Computed values

At the transition-state theory on rev-vdW-DF2//r2SCAN+rVV10 level, the reaction Ru(acac)2(CO)2 → Ru(acac)(CO)2* + acac* (Ru(acac)2(CO)2 = bis(acetylacetonato)dicarbonylruthenium) on bare (100) face of TiN (in-plane cell area 1.78 nm², pressure of the gas 10 Pa) (remark: this method missed its lab check on sticking probabilities; from a constrained structure, not a true saddle; the adsorbed molecule has a nearly broken bond; with estimated vibrations) shows a log10(r_net / s⁻¹) per site at 150 °C, competing reactions neglected of -28.7, a log10(r_net / s⁻¹) per site at 250 °C, competing reactions neglected of -21.1, a log10(r_net / s⁻¹) per site at 350 °C, competing reactions neglected of -16.0 and a log10(r_net / s⁻¹) per site at 450 °C, competing reactions neglected of -12.3.

According to rev-vdW-DF2//r2SCAN+rVV10, MoO2Cl2 adsorbed on a full inhibitor layer of aniline (bound by aniline + NH2* → C6H6N* + NH3; 3.8 per nm²), less one molecule per cell, on aminated monoclinic HfO2(001) surface with 3.8 NH2 and 3.8 OH groups per nm² (all in bridging sites) (1.06 nm² supercell) (remark: not checked against measurements; the slab has a lower form) has an energy change on adsorption of the intact molecule (negative if bound) of -1.14 eV.

At the transition-state theory on optB88-vdW//r2SCAN+rVV10 level, H2 adsorbed on amorphous Ta2O5 with 4.7 OH per nm², carrying the product of Ru(PhEt)(Et-chd) → RuC8H12* + C8H10* (and then C8H10 leaves to the gas) (1.27 nm² cell, gas at 10 Pa) (remark: not checked against measurements; includes a rearrangement of the surface; one patch of a glass that a learned potential made; the precursor's own reaction is doubtful; the slab has a lower form) shows a lg θeq for molecular adsorption at 250 °C, with no reactions considered of -9.7.

According to transition-state theory on optB88-vdW//r2SCAN+rVV10, the reaction O-H* + Ru(acac)3 → O-Ru(acac)2* + Hacac (Ru(acac)3 = tris(acetylacetonato)ruthenium) at a full inhibitor layer of acetic acid (bound by AcOH + OH* → C2H3O2* + H2O; 3.4 per nm²), less one molecule per cell, on OH-terminated amorphous SiO2 (4.1 OH nm⁻²) (in-plane cell area 1.45 nm², pressure of the gas 10 Pa) (remark: not checked against measurements; one patch of a glass that a learned potential made; the slab has a lower form; with estimated vibrations) has a decadic logarithm of the rate constant for release of the gaseous product from the surface in s⁻¹ at 250 °C of 13.0.

At the r2SCAN+rVV10 level, the reaction [C2H3O2]* + CoCp2 → C5H5* + [C2H3O2]Co(C5H5)* (CoCp2 = bis(cyclopentadienyl)cobalt) at a full inhibitor layer of acetic acid (bound by AcOH → C2H3O2* + ½ H2; 6.8 per nm²), less one molecule per cell, on bare (0001) face of cobalt (1.47 nm² supercell) (remark: an unconfirmed saddle) shows a q_Bader of the reacting O atom at the transition state of -1.23 e.

At the transition-state theory on r2SCAN+rVV10 level, the reaction Hf(NMe2)4 → C8H23HfN4* + H* (by C-H scission; Hf(NMe2)4 = tetrakis(dimethylamido)hafnium) at a full inhibitor layer of (diethylamino)trimethylsilane (bound by SiMe3(NEt2) → SiC7H18N* + ½ H2; 1.9 per nm²), less one molecule per cell, on bare (0001) face of ruthenium (in-plane cell area 1.57 nm², pressure of the gas 10 Pa) (remark: not checked against measurements; an unconfirmed saddle; with estimated vibrations) shows a log10(r_net / s⁻¹) per site at 150 °C, competing reactions neglected of 4.1, a log10(r_net / s⁻¹) per site at 250 °C, competing reactions neglected of 4.1 and a log10(r_net / s⁻¹) per site at 350 °C, competing reactions neglected of 4.0.

At the transition-state theory on optB88-vdW//r2SCAN+rVV10 level, RuO4 adsorbed on bare (110) face of copper (in-plane cell area 1.08 nm², pressure of the gas 10 Pa) (remark: not checked against measurements) shows a lg θeq for molecular adsorption at 250 °C, with no reactions considered of 0.0.

According to rev-vdW-DF2//r2SCAN+rVV10, the reaction HfCl4 → HfCl3* + Cl* at a full inhibitor layer of butanethiol (bound by BuSH → C4H9S* + ½ H2; 5.3 per nm²) on W(110) surface covered by half a monolayer of oxygen on triply coordinated sites in a (2×1) pattern (1.70 nm² supercell) (remark: not checked against measurements; from a constrained structure, not a true saddle) has a transition-state energy relative to the separated reactants of 4.51 eV and a transition-state energy relative to the adsorbed state of 4.84 eV.

At the optB88-vdW//r2SCAN+rVV10 level, the reaction Si-H* + MoOCl4 → Si-MoOCl3* + HCl on Si(100)-(2×1):NH2,H (one pair per dimer, NH2 confined to one side of the dimer row) (1.18 nm² supercell) (remark: r2SCAN+rVV10 missed its lab check on barriers) shows a transition-state energy relative to the separated reactants of -0.42 eV.

At the transition-state theory on rev-vdW-DF2//r2SCAN+rVV10 level, H2 adsorbed on Cu2O(100) with 5.6 bridging OH per nm² (a model of copper's native oxide), carrying the product of O-H* + Ru(EtCp)(dmpd) → O-Ru(EtCp)* + Hdmpd (1.43 nm² supercell) (remark: not checked against measurements; the precursor's own reaction is doubtful) shows a lg(k_des/s⁻¹), molecular desorption, T = 350 °C of 13.1 and a lg(k_des/s⁻¹), molecular desorption, T = 450 °C of 13.1.

At the transition-state theory on rev-vdW-DF2//r2SCAN+rVV10 level, tetrakis(dimethylamido)hafnium adsorbed on a full inhibitor layer of (dimethylamino)trimethylsilane (bound by SiMe3(NMe2) → SiC5H14N* + ½ H2; 2.0 per nm²) on bare (111) face of rhodium (in-plane cell area 0.99 nm², pressure of the gas 10 Pa) (remark: not checked against measurements; its electronic state is in doubt; r2SCAN+rVV10's magnetism here may be an artefact; with estimated vibrations) shows a lg θeq for molecular adsorption at 250 °C, with no reactions considered of -7.8.

At the r2SCAN+rVV10 level, the reaction Ru(dmbd)(CO)2* + H2 → Ru(dmbd)(CO)(H2)* + CO on amorphous MoO3 with 4.1 OH per nm² (a model of molybdenum's native oxide), carrying the product of Ru(dmbd)(CO)3 → Ru(dmbd)(CO)2* + CO (1.46 nm² supercell) (remark: not checked against measurements; from a constrained structure, not a true saddle; its electronic state is in doubt; one patch of a glass that a learned potential made; the precursor's own reaction is doubtful) shows a transition-state energy relative to the adsorbed state of 1.20 eV and a transition-state energy relative to the separated reactants of 1.06 eV.